Calculated properties

the reaction TaH2(NH3)Cp2* → TaH2Cp2* + NH3* on N-terminated ε-TaN(10-11) by optB88-vdW//rev-vdW-DF2 (remark: this method puts whole depositions too far uphill; an adsorbate's ring lies on the surface, and has nearly left its metal) => surface reaction energy ΔE, each adsorbate in its own cell -1.34 eV
ordered Hf0.5Zr0.5O2 in Pc, Au incorporated on the Hf sublattice, polar orthorhombic phase, Hf and Zr in alternate (001) planes, charge 0, spin 1/2, about C1 symmetry by PBEsol on HSE06 geometries => net spin magnetization summed over all Au sites 0.33 electrons, net spin magnetization summed over all Hf sites 0.00 electrons, net spin magnetization summed over all O sites 0.66 electrons, net spin magnetization summed over all Zr sites 0.01 electrons
zinc-blende GaP in F-43m, Si on Ga's site next to interstitial H, charge 0, atom: Si with 1 H at 1.54 Å and 4 P at 2.28 to 2.61 Å, part of the defect by r2SCAN => net Bader charge on Si in the ground state 2.05 e
rutile TiO2 with 2 Y_Ti and 1 V_O per 8-f.u. cell, lowest arrangement found, (110) film clamped to the lattice of MoO2, space group C2, the ideal rutile cell's axes a ≤ b by PBEsol (remark: not checked against measurements; the rutile cell is partly reconstructed; an anion lies between two sites, so this means little; functionals give different space groups; for one orientation of the dopants; the film keeps a shear from its dopants' order; undoped rutile TiO2 comes out much too soft; includes local shifts around the defects) => ionic polarization calculated from formal charges 9.5 μC/cm²